DFT results

YbMgSn [P-62m, #189] by r²SCAN => imaginary part of the dielectric constant due to interband transitions at 0.5 eV 34, imaginary part of the dielectric constant due to interband transitions at 0.75 eV 24, imaginary part of the dielectric constant due to interband transitions at 1 eV 17, imaginary part of the dielectric constant due to interband transitions at 1.25 eV 10, imaginary part of the dielectric constant due to interband transitions at 1.5 eV 11, imaginary part of the dielectric constant due to interband transitions at 2 eV 33
Y3Au4Si2 [C2/m, #12] by r²SCAN => imaginary part of the dielectric constant due to interband transitions at 3 eV 7.4, imaginary part of the dielectric constant due to interband transitions at 5 eV 9.3
SrNi2Rh3 [P6/mmm] by r²SCAN => imaginary part of the dielectric constant due to interband transitions at 0.5 eV 95, imaginary part of the dielectric constant due to interband transitions at 0.75 eV 66, imaginary part of the dielectric constant due to interband transitions at 1 eV 53, imaginary part of the dielectric constant due to interband transitions at 1.25 eV 45, imaginary part of the dielectric constant due to interband transitions at 1.5 eV 35, imaginary part of the dielectric constant due to interband transitions at 2 eV 24
Ni3Ir [Pm-3m, #221] by r²SCAN => imaginary part of the dielectric constant due to interband transitions at 0.5 eV 84, imaginary part of the dielectric constant due to interband transitions at 0.75 eV 49, imaginary part of the dielectric constant due to interband transitions at 1 eV 47, imaginary part of the dielectric constant due to interband transitions at 1.25 eV 44, imaginary part of the dielectric constant due to interband transitions at 1.5 eV 33, imaginary part of the dielectric constant due to interband transitions at 2 eV 26
ScMg2Au2Zn2 [R-3m, #166] by r²SCAN => imaginary part of the dielectric constant due to interband transitions at 3 eV 10, imaginary part of the dielectric constant due to interband transitions at 5 eV 7.3
Sc6GaAs2Se3 [C2/m, #12] by r²SCAN => imaginary part of the dielectric constant due to interband transitions at 0.5 eV 19, imaginary part of the dielectric constant due to interband transitions at 0.75 eV 14, imaginary part of the dielectric constant due to interband transitions at 1 eV 15, imaginary part of the dielectric constant due to interband transitions at 1.25 eV 14, imaginary part of the dielectric constant due to interband transitions at 1.5 eV 12, imaginary part of the dielectric constant due to interband transitions at 2 eV 9.9
MgPt7Sb2P2 [I4/mmm, #139] by r²SCAN => imaginary part of the dielectric constant due to interband transitions at 0.5 eV 82, imaginary part of the dielectric constant due to interband transitions at 0.75 eV 50, imaginary part of the dielectric constant due to interband transitions at 1 eV 45, imaginary part of the dielectric constant due to interband transitions at 1.25 eV 36, imaginary part of the dielectric constant due to interband transitions at 1.5 eV 27, imaginary part of the dielectric constant due to interband transitions at 2 eV 33
TaNb [Pm-3m] by r²SCAN => imaginary part of the dielectric constant due to interband transitions at 3 eV 19, imaginary part of the dielectric constant due to interband transitions at 5 eV 23
RhPt4Cu3 [I4/mmm, #139] by r²SCAN => imaginary part of the dielectric constant due to interband transitions at 3 eV 12, imaginary part of the dielectric constant due to interband transitions at 5 eV 4.6
BaRh2Cu [R-3m, #166] by r²SCAN => imaginary part of the dielectric constant due to interband transitions at 0.5 eV 49, imaginary part of the dielectric constant due to interband transitions at 0.75 eV 28, imaginary part of the dielectric constant due to interband transitions at 1 eV 52, imaginary part of the dielectric constant due to interband transitions at 1.25 eV 33, imaginary part of the dielectric constant due to interband transitions at 1.5 eV 16, imaginary part of the dielectric constant due to interband transitions at 2 eV 18
Zr3TiO [Pm-3m, #221] by r²SCAN => imaginary part of the dielectric constant due to interband transitions at 3 eV 13, imaginary part of the dielectric constant due to interband transitions at 5 eV 6.3
PdAgZn2 [P4/mmm, #123] by r²SCAN => imaginary part of the dielectric constant due to interband transitions at 0.5 eV 44, imaginary part of the dielectric constant due to interband transitions at 0.75 eV 18, imaginary part of the dielectric constant due to interband transitions at 1 eV 7.1, imaginary part of the dielectric constant due to interband transitions at 1.25 eV 3.2, imaginary part of the dielectric constant due to interband transitions at 1.5 eV 2.1, imaginary part of the dielectric constant due to interband transitions at 2 eV 1.7